First-principles data

crystal  symmetry  system  functional  remark  result
Ti_3 on Si(111) terminated with 1 ML CH$_3$, counted as one CH$_3$ per top Si atom  -  lowest-energy structure found, unreacted with the surface  r2SCAN+rVV10  this method missed its lab check; rests on an intact structure that is metastable against reacting with the surface  energy per atom relative to the bulk metal 3.28 eV; binding energy per atom against free atoms (positive if bound) 1.60 eV
gaseous TiCl3(OtBu)⁺  -  doublet, cation of: (tert-butoxo)trichlorotitanium  ωB97X-D3(BJ)  the ion is at best metastable  zero-point energy 3.486 eV
SiC (polytype 3C, space group F-43m, dopant B, C-site dopant occupancy 3.12%, concentration 1.5×10²¹ cm⁻³)  -  periodically repeated neutral dopants, lattice constants fixed at the undoped r2SCAN values, no SOC  DFT-r2SCAN  the same calculation in HSE06 missed its lab check  theoretical change in the band gap on doping (between the host-like band edges) -0.220 eV
Si-terminated bare CoSi$_2$(111) surface (outermost trilayer Si-Co-Si)  -  surface Co atom (bonded to 7 Si, and to S of the adsorbate; 0.7 Å below the adsorbate-free surface's top heavy atom) beside reacted COS (split into CO (on Co) and S (on Co and Si)), at a coverage of 0.91/nm²  PBEsol ΔSCF on r2SCAN+rVV10 geometries  its lab check passed, but had no case like this; its calibration, in a metal, may not carry over; other products may be lower  core-level Co 2p3/2 binding energy (from the Fermi level, calibrated to one measured line) 778.36 eV
BuNH2 adsorbed on hydroxylated monoclinic ZrO2(-111), with 4.5 bridging OH per nm²  -  undissociated, 0.75 molecules/nm²  r2SCAN+rVV10  a bond of the surface opens  net Bader charge on the adsorbate 0.06 e; vacuum level shift on adsorption -0.29 eV
reactant complex (RC) for IrF$_6$ + HN(CH$_3$)$_2$ → Ir(N(CH$_3$)$_2$)F$_5$ + HF (protolysis, gas phase)  -  on the quartet potential energy surface  ωB97X-D3(BJ)  -  entropy at 298 K and 1 bar relative to the separated reactants -115.3 J/(mol K); total Hirshfeld charge on the first reactant's atoms -0.68 e; net spin population on the first reactant's atoms 2.01
TiSi2  Fddd  Ti-Si divacancy, with a the shortest axis and c the longest  PBEsol + transition-state theory with r2SCAN vibrations  the same calculation in r2SCAN missed its lab check on diffusion in compounds; a lower path may exist  log10 of the defect's own diffusion coefficient in cm²/s at 300 °C (along b) -14.9
gaseous Si(nPr)F2  -  name: difluoro(propyl)silicon  ωB97M-V//ωB97X-D3(BJ)  -  Si 3p share of the extra electron's orbital in the relaxed anion 43 %; Si 3s share of the extra electron's orbital in the relaxed anion 26 %; C 2p share of the extra electron's orbital in the relaxed anion 12 %; F 2p share of the extra electron's orbital in the relaxed anion 10 %; share of the extra electron's orbital in the relaxed anion that lies outside the free atoms' occupied shells 5 %; root-mean-square radius of the extra electron's orbital in the relaxed anion 1.9 Å